We ran HSE on KNaSe [Cmme] and found that its theoretical smallest direct gap is 1.966 eV.

We ran MACE-MPA-0 (machine-learned potential) on NiAu2Sn4 [C2/m] and found that its bulk modulus is 68 GPa.

We ran WC on ZnAuAgPd2 [Cmcm] and found that its density of states within about 0.2 eV of the Fermi level is 0.286 states/eV per atom.

We ran SevenNet-l3i5 (machine-learned potential) on NiNb2 [P4/nmm] (remark: without LO-TO splitting) and found that its highest zone-center phonon is 244 cm-1.